Computed values

hybrid DFT (HSE06) gives a defect pair of a substitutional Si impurity at the Hf site and an O-site vacancy in HfO$_2$ [Pca2$_1$] (charge +1, spin 1/2, on the O site with 4 Hf at a mean 2.18 Å, about C1 symmetry, nucleus: Si with 5 O at 1.74 to 1.86 Å, part of the defect, 3.77 Å from the atom with the most spin) (remark: the electron may be partly the host's own; the isotropic part lacks core polarization) an isotropic HFCC of ²⁹Si of -6.85 MHz and a ²⁹Si anisotropic hyperfine parameter b (with A∥ = a + 2b) of -0.38 MHz.
ωB97X-D3(BJ) gives the activated complex through which BBr$_2$CH$_2$CH$_3$ and Zn(C$_2$H$_5$)$_2$ exchange ligands in the gas phase to form BBr(CH$_2$CH$_3$)$_2$ and Zn(C$_2$H$_5$)Br (singlet-state reaction) a forming Zn–Br bond length of 2.88 Å and a Mayer bond order of the forming Zn-Br bond of 0.15.
r2SCAN ΔSCF on r2SCAN+rVV10 geometries predicts that a C atom (in C9H17N2Zr; bonded to H, 2 C and Zr; one of 5 alike) of the adsorbed product of the step ZrCp(NMe2)3 → Zr(C5H5)(NMe2)2* + NMe2* on bare (10$\bar{1}$0) facet of hexagonal wurtzite ZnO (surface concentration Γ = 0.75 nm⁻²) (remark: not checked against measurements; the product may have lower forms) has a C 1s CLS vs. gaseous ZrCp(NMe2)3 (C bonded to H, 2 C and Zr) of 0.61 eV, an initial-state part of the C 1s shift (relative to C bonded to H, 2 C and Zr in gaseous ZrCp(NMe2)3) of 1.56 eV and a final-state (screening) part of the C 1s shift (relative to C bonded to H, 2 C and Zr in gaseous ZrCp(NMe2)3) of -0.95 eV.
rev-vdW-DF2 predicts that subsurface H_i in Mo(100) (1.3 H atoms/nm², lowest-energy site 2.15–4.3 Å below the surface) has a vertical position of H above the clean surface's outermost atoms of -4.58 Å, a shortest H–Mo distance of 1.83 Å and a q$_{Bader}$(H) of -0.48 e.
r2SCAN+rVV10 gives an O dangling bond (backed by one Si) with added H near the interface of amorphous SiO2 on monolayer MoS2 (0.5 Å into the amorphous SiO2 from interface 1) (remark: one site in one model; includes a wider rearrangement of the stack; a lower structure may be missing; the same calculation in HSE06 missed its lab check) a detachment energy of hydrogen as a free atom, with the charge state staying at 0 of 4.86 eV and a H binding energy vs. the free atom, positive when bound, E$_F$ at the 1L-MoS$_2$ VBM of 4.06 eV.
DD-r2SCAN predicts that Be on B's site next to interstitial H in cubic BAs [F-43m] (in its lowest form at each charge) (remark: the pair may not be bound; not checked against measurements) has a relaxation volume ΔV$_{rel}$ of the -2 charge state, Fermi energy at the valence band edge of 12.1 Å3, a relaxation volume of the defect with charge -2, electron chemical potential at the CBM of 14.2 Å3, a minimum dE_f/dε over defect orientations for biaxial tensile strain in the (001) plane, q = -2, E$_F$ at the VBM of -172 meV/%, a biaxial strain coefficient of the defect formation energy ((001) plane, tensile positive), highest value over all orientations, charge state -2, Fermi energy at the valence-band edge of -162 meV/%, a dE_f/dε for uniaxial stress ∥ [110] (ε > 0 in tension, q = -2, E$_F$ = E$_{VBM}$, min. over orientations) of -114 meV/% and a max. dE_f/dε over orientations (uniaxial stress ∥ [110], tensile ε > 0, q = -2, E$_F$ = E$_{VBM}$) of -55 meV/%.
hybrid DFT (HSE06) gives an interstitial H atom near the interface of a GeO$_2$ layer on Ge(110) (on the a-GeO$_2$ side, 4.8 Å from interface 2, bonds to O: 1 at charge +1, 1 at charge -1) (remark: one site in one model; one charge is only metastable; the H stays a proton, with its electrons on the stack's own atoms; its depth differs with its charge; this method missed its lab check; includes rebonding) a mass-weighted distortion ΔQ (+1/0) of 11.4 amu^½ Å.
hybrid DFT (HSE06) predicts that oxygen vacancy (V_O) in the vicinity of the Si$_2$N$_2$O/Si(001) interface (at a depth of 1.8 Å in amorphous Si$_2$N$_2$O from interface 2, 2-fold coordinated by Si) (remark: one site in one model; shallow levels aren't counted; the defect moves or rebonds away from this site; its rebonding leaves an atom further out short of a bond) has a stable charge state q for E$_F$ = E$_V$ (Si) of 1 e.
hybrid DFT (HSE06) gives a substitutional Sn impurity at the P site in GaP (charge +1, spin 1, about C3v symmetry, nucleus: Sn with 4 Ga at 2.53 to 2.65 Å, part of the defect and with the most spin) (remark: the ground state is unsure; the isotropic part lacks core polarization) a ¹¹⁹Sn isotropic hyperfine parameter of 275 MHz and an A$_{dip}$(¹¹⁹Sn) (A∥ = A$_{iso}$ + 2A_dip) of 162 MHz.
r2SCAN-D4/SMD//B3LYP-D4 predicts that the aqueous cleavage of the Si-O bond of Si(CH$_2$CH$_2$CF$_3$)(CH$_3$)$_2$-OSiH$_3$ (a cluster model of a silylated oxide or low-k film) by acid hydrolysis with H$_3$O⁺ (adduct-free direct alternative to the lowest reaction path identified, at 1 M etchant with 3 more explicit waters) (remark: this method missed its lab check; probably too high, as the hydronium must stay beside the bond) has a Gibbs free energy barrier at 25 °C (largest rise from the reactants or any preceding minimum) of 115.2 kJ/mol.
ωB97X-D3(BJ) gives the product complex (PC) for TaH(CH$_3$O)$_4$ + H$_2$ → TaH$_2$(CH$_3$O)$_3$ + CH$_3$OH (protolysis, gas phase) (S = 0) a Ta-O internuclear distance for the bond broken in going from reactants to products of 2.38 Å, a Mayer bond order for the tantalum–oxygen bond that undergoes cleavage in the reaction of 0.27, a length of the H-H bond cleaved in the reaction of 2.06 Å, a MBO(H–H), bond broken by the reaction of 0.00, a distance between the Ta and H atoms that become bonded in the reaction of 1.82 Å and a Mayer bond order of the Ta–H bond formed in the reaction of 0.96.
HSE06 on r2SCAN geometries predicts that an In atom (bonded to 5 O; 3.58 Å from the defect) at an O vacancy holding one H (charge +1; as H on metal; the missing O was bonded to 3 In; nearest metals In at 2.0 Å, In at 2.3 Å, In at 3.4 Å, In at 3.6 Å and In at 3.8 Å) in amorphous In-Zn oxide (In:Zn = 2:1) (remark: such values missed their lab check, which had only other elements; a learned potential made the glass) has a C_Q(¹¹⁵In) of -172 MHz.